DFT results

Tl24Zn7SnCl40 (I-4m2), (100) surface
functional: DFT (r2SCAN)
remark: perhaps lowered by a distortion
surface energy: 0.16 J/m²

Sr2NbO4 (I4/mmm), (101) surface
functional: DFT (r2SCAN)
surface energy: 0.87 J/m²

Cd<sub>4</sub>S<sub>3</sub>Te (#121), (001)-oriented surface
functional: r²SCAN+rVV10
surface energy: 0.62 J/m²

LuPt2Si (Pnma), (100) surface
functional: DFT-PBEsol
surface energy: 1.82 J/m²